Calculated properties

| crystal | system | functional | remark | result |
|---|---|---|---|---|
| 3-layer stack of BN in Ab Bc Cb stacking | registry given bottom first, anions in caps | DFT-LDA | not checked against measurements | lattice parameter fixed to that of the isolated monolayer 2.489 Å; electrostatic potential step Δφ across the slab (vacuum above minus below) 149.9 mV; perpendicular 2D polarization P_⊥ (positive from bottom to top) 1.327 pC/m |
| few-layer WS₂ (N = 3) in the AbA BaB AbA configuration | registry given bottom first, anions in caps | rev-vdW-DF2 | not checked against measurements | lattice parameter fixed to that of the isolated monolayer 3.170 Å; binding energy per interface between layers 22.77 meV/Å^2; electrostatic potential step Δφ across the slab (vacuum above minus below) 0.0 mV; perpendicular 2D polarization P_⊥ (positive from bottom to top) 0.000 pC/m |
| 4L-WSe₂ (AbA/BcB/CaC/BcB) | registry given bottom first, anions in caps | optB86b-vdW | not checked against measurements | lattice parameter fixed to that of the isolated monolayer 3.297 Å; binding energy per interface between layers 24.80 meV/Å^2; electrostatic potential step Δφ across the slab (vacuum above minus below) -50.7 mV; perpendicular 2D polarization P_⊥ (positive from bottom to top) -0.449 pC/m |